Calculated properties

compound & symmetry & case & method & remark & theoretical band gap [eV] & lab value \\
\hline
monoclinic BaSb$_2$(010) & C2/m, #12 & 10.3 Å slab & GGA-PBEsol & - & 0.00 & - \\
Fe2GaN & P21 & (100) surface, 12.2 Å film & GGA-PBE & doubtful & 0.00 & - \\
tetragonal ordered Mg$_{0.6}$Zn$_{0.4}$O(110) & I4/mmm, #139 & 8.5 Å slab & B3LYP & - & 4.13 & - \\
monoclinic Sn$_2$PbCdZnSe$_5$ & Cm, #8 & - & AM05 & - & 0.31 & - \\
PtGe & - & slab model of the (010) surface, t ≈ 7 Å, outermost Pt atoms replaced with Pd & GGA-PBE & - & 0.00 & - \\
tetragonal Au & I4/mmm, #139 & - & LDA & - & 0.00 & Au (phase not stated): band gap = 0 eV (a metal, no gap) \\
triclinic ordered Sn$_{0.25}$Ge$_{0.125}$Si$_{0.625}$ & P1, #1 & - & AM05 & doubtful: the gap is so narrow that the bands may be crossed or inverted & 0.10 & - \\
tetragonal ordered Sr$_{0.5}$Ca$_{0.5}$TiO$_3$ & I$\bar{4}$2m, #121 & - & rSCAN & - & 2.75 & - \\